When Mn3Al3SiGe2 (Amm2) is calculated with DFT-HSE06, the ΔE relative to the Fmm2 configuration is 0.176 meV per atom.

We ran DFT-PBEsol on MgAlSc₈Cd₂Zn₄ (P2/m, monoclinic) and found that its near-Fermi-level density of states (DOS, window half-width ≈ 0.4 eV) is 0.843 states/eV per atom.

We ran DFT-HSE06 on MgZn₆S₆Se (R3m, rhombohedral) (under an applied pressure of 0.5 GPa) and found that its calculated direct band gap is 2.779 eV.

We ran MS-B86bl on Mn₂NiIn₃ (P4/mmm, tetragonal) (+3% biaxial strain parallel to (110)) and found that its near-Fermi-level density of states (DOS, window half-width ≈ 0.2 eV) is 0.576 states/eV per atom, its spin polarization around the Fermi energy is -37.72 % and its largest local spin magnetic moment μ_spin is 3.485 Bohr magnetons.

We ran DFT-r2SCAN on Mn4NiC2As (P-6m2) (+1.6% biaxial strain in the (11-20) plane) and found that its net spin moment is 1.44 μ_B/atom.

When WB₄ (Immm, orthorhombic) is calculated with DFT-HSE06, the near-Fermi-level density of states (DOS, window half-width ≈ 0.2 eV) is 0.063 states/eV per atom.

We ran HSE06+D3 on NbF5 (P4/n) (at 4.5 GPa) and found that its lattice constant a is 5.947 Å, its c-axis length is 4.123 Å, its ρ is 4.280 g/cm^3, its nearest-neighbor distance averaged over all atoms is 1.853 Å, its shortest bond length from F to its first coordination sphere is 1.848 Å and its largest F–ligand distance in the first coordination shell is 1.878 Å. Measurements on NbF5 (monoclinic, C2/m) at ambient pressure find a density of 3.54 g/cm³ (single crystal).

We ran DFT-HSE06 on CdPb₄S₄Se (R3m, rhombohedral) and found that its calculated band gap is 1.03 eV.